DFT results

Calculations on the ligand transfer F* + SiCl2(CH3)2 → Cl* + SiFCl(CH3)2, which hands Cl to a top Al atom (originally bonded to 3 O and 3 F) on fluorinated (0001)-oriented alpha-phase Al2O3, fluorine areal density 15.3×10¹⁴ cm⁻² (1.37 nm² surface cell) with r2SCAN+rVV10 yield a r(Cl-Al) at the TS, bond formed of 2.70 Å, a r(Si-F) at the TS, bond formed of 1.95 Å, a Si-Cl separation at the saddle point (bond broken in the reaction) of 2.72 Å, a F–Al distance at the saddle point, shorter of two bonds broken by the reaction of 1.88 Å, a F-Al interatomic distance at the saddle point, longer of two bonds the reaction breaks of 2.26 Å and a lower bound for the TS imaginary mode (magnitude) of 140 cm^-1.